First-principles data

- LiLa2AuO2S2 (No. 115): HSE (remark: doubtful: it includes the strain energy of another functional's geometry) E_f -2.35 eV per atom
- Y5C (No. 166): r²SCAN E_f -0.20 eV per atom